When MgCd2O3 [Cc] is calculated with r2SCAN, the one-dimensional r.m.s. amplitude of vibration of magnesium atoms at 0 K is 0.051 Å, the one-dimensional r.m.s. amplitude of vibration of cadmium atoms at 0 K is 0.042 Å and the one-dimensional r.m.s. amplitude of vibration of oxygen atoms at 0 K is 0.057 Å.

We ran r2SCAN on the silver manganese indium sulfide Ag2MnInS4 [#82] and found that its one-dimensional r.m.s. amplitude of vibration of silver atoms at 0 K is 0.054 Å, its one-dimensional r.m.s. amplitude of vibration of manganese atoms at 0 K is 0.051 Å, its one-dimensional r.m.s. amplitude of vibration of indium atoms at 0 K is 0.045 Å and its one-dimensional r.m.s. amplitude of vibration of sulfur atoms at 0 K is 0.056 Å.

When Cd2Sn2SbAs3 [C2] is calculated with r2SCAN+rVV10, the one-dimensional r.m.s. amplitude of vibration of cadmium atoms at 0 K is 0.048 Å, the one-dimensional r.m.s. amplitude of vibration of tin atoms at 0 K is 0.040 Å, the one-dimensional r.m.s. amplitude of vibration of antimony atoms at 0 K is 0.041 Å and the one-dimensional r.m.s. amplitude of vibration of arsenic atoms at 0 K is 0.044 Å.

When K2La(NO3)5·2H2O [#43] is calculated with r2SCAN, the one-dimensional r.m.s. amplitude of vibration of potassium atoms at 0 K is 0.068 Å, the one-dimensional r.m.s. amplitude of vibration of lanthanum atoms at 0 K is 0.039 Å, the one-dimensional r.m.s. amplitude of vibration of nitrogen atoms at 0 K is 0.062 Å, the one-dimensional r.m.s. amplitude of vibration of hydrogen atoms at 0 K is 0.147 Å and the one-dimensional r.m.s. amplitude of vibration of oxygen atoms at 0 K is 0.077 Å.

We ran r2SCAN on BaTiTeO6 [#149] and found that its one-dimensional r.m.s. amplitude of vibration of barium atoms at 0 K is 0.040 Å, its one-dimensional r.m.s. amplitude of vibration of titanium atoms at 0 K is 0.042 Å, its one-dimensional r.m.s. amplitude of vibration of tellurium atoms at 0 K is 0.031 Å and its one-dimensional r.m.s. amplitude of vibration of oxygen atoms at 0 K is 0.058 Å.

When CHN5O3 [#9] is calculated with r2SCAN+rVV10, the one-dimensional r.m.s. amplitude of vibration of carbon atoms at 0 K is 0.061 Å, the one-dimensional r.m.s. amplitude of vibration of hydrogen atoms at 0 K is 0.131 Å, the one-dimensional r.m.s. amplitude of vibration of nitrogen atoms at 0 K is 0.063 Å and the one-dimensional r.m.s. amplitude of vibration of oxygen atoms at 0 K is 0.075 Å.

When orthorhombic La(CO3)(OH) [#19] is calculated with r2SCAN, the one-dimensional r.m.s. amplitude of vibration of lanthanum atoms at 0 K is 0.034 Å, the one-dimensional r.m.s. amplitude of vibration of hydrogen atoms at 0 K is 0.147 Å, the one-dimensional r.m.s. amplitude of vibration of carbon atoms at 0 K is 0.052 Å and the one-dimensional r.m.s. amplitude of vibration of oxygen atoms at 0 K is 0.064 Å.

We ran r2SCAN on SrTaAsO6 [P312] and found that its one-dimensional r.m.s. amplitude of vibration of strontium atoms at 0 K is 0.042 Å, its one-dimensional r.m.s. amplitude of vibration of tantalum atoms at 0 K is 0.031 Å, its one-dimensional r.m.s. amplitude of vibration of arsenic atoms at 0 K is 0.034 Å and its one-dimensional r.m.s. amplitude of vibration of oxygen atoms at 0 K is 0.055 Å.

When Ag2ZnSnTe3S [#8] is calculated with r2SCAN+rVV10, the one-dimensional r.m.s. amplitude of vibration of silver atoms at 0 K is 0.056 Å, the one-dimensional r.m.s. amplitude of vibration of zinc atoms at 0 K is 0.053 Å, the one-dimensional r.m.s. amplitude of vibration of tin atoms at 0 K is 0.041 Å, the one-dimensional r.m.s. amplitude of vibration of tellurium atoms at 0 K is 0.043 Å and the one-dimensional r.m.s. amplitude of vibration of sulfur atoms at 0 K is 0.055 Å.

When the strontium manganese zirconium sulfide Sr2MnZrS5 [#36] is calculated with r2SCAN, the one-dimensional r.m.s. amplitude of vibration of strontium atoms at 0 K is 0.046 Å, the one-dimensional r.m.s. amplitude of vibration of manganese atoms at 0 K is 0.052 Å, the one-dimensional r.m.s. amplitude of vibration of zirconium atoms at 0 K is 0.041 Å and the one-dimensional r.m.s. amplitude of vibration of sulfur atoms at 0 K is 0.053 Å.

When TeO2 [#46] is calculated with r2SCAN, the one-dimensional r.m.s. amplitude of vibration of tellurium atoms at 0 K is 0.037 Å and the one-dimensional r.m.s. amplitude of vibration of oxygen atoms at 0 K is 0.070 Å.

We ran r2SCAN+rVV10 on Ca(H2SO4)2(HSO4)2 [P-1] and found that its one-dimensional r.m.s. amplitude of vibration of calcium atoms at 0 K is 0.054 Å, its one-dimensional r.m.s. amplitude of vibration of hydrogen atoms at 0 K is 0.134 Å, its one-dimensional r.m.s. amplitude of vibration of sulfur atoms at 0 K is 0.053 Å and its one-dimensional r.m.s. amplitude of vibration of oxygen atoms at 0 K is 0.075 Å.

When Ba4Nb2TeO12 [#160] is calculated with r2SCAN, the one-dimensional r.m.s. amplitude of vibration of barium atoms at 0 K is 0.036 Å, the one-dimensional r.m.s. amplitude of vibration of niobium atoms at 0 K is 0.032 Å, the one-dimensional r.m.s. amplitude of vibration of tellurium atoms at 0 K is 0.028 Å and the one-dimensional r.m.s. amplitude of vibration of oxygen atoms at 0 K is 0.060 Å.

We ran r2SCAN+U on the titanium tantalum vanadium oxide TiTaV2O6 [#1] and found that its one-dimensional r.m.s. amplitude of vibration of titanium atoms at 0 K is 0.039 Å, its one-dimensional r.m.s. amplitude of vibration of tantalum atoms at 0 K is 0.027 Å, its one-dimensional r.m.s. amplitude of vibration of vanadium atoms at 0 K is 0.039 Å and its one-dimensional r.m.s. amplitude of vibration of oxygen atoms at 0 K is 0.053 Å.

When the iron niobium fluoride FeNbF6 [#2] is calculated with r2SCAN+U, the one-dimensional r.m.s. amplitude of vibration of iron atoms at 0 K is 0.046 Å, the one-dimensional r.m.s. amplitude of vibration of niobium atoms at 0 K is 0.038 Å and the one-dimensional r.m.s. amplitude of vibration of fluorine atoms at 0 K is 0.071 Å.

When Ag2CuAsO4 [#1] is calculated with r2SCAN, the one-dimensional r.m.s. amplitude of vibration of silver atoms at 0 K is 0.049 Å, the one-dimensional r.m.s. amplitude of vibration of copper atoms at 0 K is 0.048 Å, the one-dimensional r.m.s. amplitude of vibration of arsenic atoms at 0 K is 0.038 Å and the one-dimensional r.m.s. amplitude of vibration of oxygen atoms at 0 K is 0.065 Å.

We ran r2SCAN on SrSbO2F [P21/m] and found that its one-dimensional r.m.s. amplitude of vibration of strontium atoms at 0 K is 0.042 Å, its one-dimensional r.m.s. amplitude of vibration of antimony atoms at 0 K is 0.039 Å, its one-dimensional r.m.s. amplitude of vibration of oxygen atoms at 0 K is 0.063 Å and its one-dimensional r.m.s. amplitude of vibration of fluorine atoms at 0 K is 0.068 Å.

We ran r2SCAN on Ag2CuAsS4 [#82] and found that its one-dimensional r.m.s. amplitude of vibration of silver atoms at 0 K is 0.057 Å, its one-dimensional r.m.s. amplitude of vibration of copper atoms at 0 K is 0.056 Å, its one-dimensional r.m.s. amplitude of vibration of arsenic atoms at 0 K is 0.041 Å and its one-dimensional r.m.s. amplitude of vibration of sulfur atoms at 0 K is 0.055 Å.

We ran r2SCAN+rVV10 on BiO(IO3) [Pca21] and found that its one-dimensional r.m.s. amplitude of vibration of bismuth atoms at 0 K is 0.032 Å, its one-dimensional r.m.s. amplitude of vibration of iodine atoms at 0 K is 0.034 Å and its one-dimensional r.m.s. amplitude of vibration of oxygen atoms at 0 K is 0.064 Å.

When SrWON2 [#29] is calculated with r2SCAN, the one-dimensional r.m.s. amplitude of vibration of strontium atoms at 0 K is 0.040 Å, the one-dimensional r.m.s. amplitude of vibration of tungsten atoms at 0 K is 0.026 Å, the one-dimensional r.m.s. amplitude of vibration of oxygen atoms at 0 K is 0.059 Å and the one-dimensional r.m.s. amplitude of vibration of nitrogen atoms at 0 K is 0.056 Å.

We ran r2SCAN+rVV10 on the cadmium beryllium telluride Cd4BeTe5 [#82] and found that its one-dimensional r.m.s. amplitude of vibration of cadmium atoms at 0 K is 0.048 Å, its one-dimensional r.m.s. amplitude of vibration of beryllium atoms at 0 K is 0.074 Å and its one-dimensional r.m.s. amplitude of vibration of tellurium atoms at 0 K is 0.041 Å.

We ran r2SCAN on GeO2 [Ama2] and found that its one-dimensional r.m.s. amplitude of vibration of germanium atoms at 0 K is 0.039 Å and its one-dimensional r.m.s. amplitude of vibration of oxygen atoms at 0 K is 0.064 Å.

When Cu2Ge2AsP3 [#5] is calculated with r2SCAN, the one-dimensional r.m.s. amplitude of vibration of copper atoms at 0 K is 0.046 Å, the one-dimensional r.m.s. amplitude of vibration of germanium atoms at 0 K is 0.042 Å, the one-dimensional r.m.s. amplitude of vibration of arsenic atoms at 0 K is 0.042 Å and the one-dimensional r.m.s. amplitude of vibration of phosphorus atoms at 0 K is 0.050 Å.

When AgAlP2Se6 [#5] is calculated with r2SCAN+rVV10, the one-dimensional r.m.s. amplitude of vibration of silver atoms at 0 K is 0.058 Å, the one-dimensional r.m.s. amplitude of vibration of aluminum atoms at 0 K is 0.056 Å, the one-dimensional r.m.s. amplitude of vibration of phosphorus atoms at 0 K is 0.047 Å and the one-dimensional r.m.s. amplitude of vibration of selenium atoms at 0 K is 0.045 Å.

We ran r2SCAN on CdAl4P4Se [R3m] and found that its one-dimensional r.m.s. amplitude of vibration of cadmium atoms at 0 K is 0.046 Å, its one-dimensional r.m.s. amplitude of vibration of aluminum atoms at 0 K is 0.052 Å, its one-dimensional r.m.s. amplitude of vibration of phosphorus atoms at 0 K is 0.049 Å and its one-dimensional r.m.s. amplitude of vibration of selenium atoms at 0 K is 0.044 Å.

When MgGaAlTe2Se2 [C2] is calculated with r2SCAN+rVV10, the one-dimensional r.m.s. amplitude of vibration of magnesium atoms at 0 K is 0.063 Å, the one-dimensional r.m.s. amplitude of vibration of gallium atoms at 0 K is 0.045 Å, the one-dimensional r.m.s. amplitude of vibration of aluminum atoms at 0 K is 0.054 Å, the one-dimensional r.m.s. amplitude of vibration of tellurium atoms at 0 K is 0.041 Å and the one-dimensional r.m.s. amplitude of vibration of selenium atoms at 0 K is 0.046 Å.

We ran r2SCAN on BaRuOF4 [Pbcm] and found that its one-dimensional r.m.s. amplitude of vibration of barium atoms at 0 K is 0.039 Å, its one-dimensional r.m.s. amplitude of vibration of ruthenium atoms at 0 K is 0.033 Å, its one-dimensional r.m.s. amplitude of vibration of oxygen atoms at 0 K is 0.058 Å and its one-dimensional r.m.s. amplitude of vibration of fluorine atoms at 0 K is 0.066 Å.

We ran r2SCAN on Ba2CaSi4B2O14 [I-42m] and found that its one-dimensional r.m.s. amplitude of vibration of barium atoms at 0 K is 0.038 Å, its one-dimensional r.m.s. amplitude of vibration of calcium atoms at 0 K is 0.047 Å, its one-dimensional r.m.s. amplitude of vibration of silicon atoms at 0 K is 0.041 Å, its one-dimensional r.m.s. amplitude of vibration of boron atoms at 0 K is 0.050 Å and its one-dimensional r.m.s. amplitude of vibration of oxygen atoms at 0 K is 0.058 Å.

We ran r2SCAN+rVV10 on ZrGeSeS3 [#36] and found that its one-dimensional r.m.s. amplitude of vibration of zirconium atoms at 0 K is 0.037 Å, its one-dimensional r.m.s. amplitude of vibration of germanium atoms at 0 K is 0.042 Å, its one-dimensional r.m.s. amplitude of vibration of selenium atoms at 0 K is 0.041 Å and its one-dimensional r.m.s. amplitude of vibration of sulfur atoms at 0 K is 0.053 Å.

We ran r2SCAN on TlCd(NO2)3 [R3] and found that its one-dimensional r.m.s. amplitude of vibration of thallium atoms at 0 K is 0.049 Å, its one-dimensional r.m.s. amplitude of vibration of cadmium atoms at 0 K is 0.042 Å, its one-dimensional r.m.s. amplitude of vibration of nitrogen atoms at 0 K is 0.066 Å and its one-dimensional r.m.s. amplitude of vibration of oxygen atoms at 0 K is 0.078 Å.

When Ag2HgSiTe2Se2 [#5] is calculated with r2SCAN+rVV10, the one-dimensional r.m.s. amplitude of vibration of silver atoms at 0 K is 0.059 Å, the one-dimensional r.m.s. amplitude of vibration of mercury atoms at 0 K is 0.051 Å, the one-dimensional r.m.s. amplitude of vibration of silicon atoms at 0 K is 0.051 Å, the one-dimensional r.m.s. amplitude of vibration of tellurium atoms at 0 K is 0.044 Å and the one-dimensional r.m.s. amplitude of vibration of selenium atoms at 0 K is 0.047 Å.

We ran r2SCAN+U on the iron ruthenium oxide FeRuO4 [#109] and found that its one-dimensional r.m.s. amplitude of vibration of iron atoms at 0 K is 0.040 Å, its one-dimensional r.m.s. amplitude of vibration of ruthenium atoms at 0 K is 0.030 Å and its one-dimensional r.m.s. amplitude of vibration of oxygen atoms at 0 K is 0.053 Å.